Computed values

Crystal & Space group & Theory & Overall share of the conduction edge's spins on one axis in r2SCAN [%] & Valley splitting of the valence edge in r2SCAN [meV] \\
\hline
half-Heusler ScNiSb & F-43m & r²SCAN with spin-orbit coupling & 33 & 0.000 \\
Bi1 La1 O2 Se1 & I4mm & r²SCAN with spin-orbit coupling & 50 & 0.000 \\
Ge1 Li1 O5 Ta1 & Cc & r²SCAN with spin-orbit coupling & 71 & 0.000 \\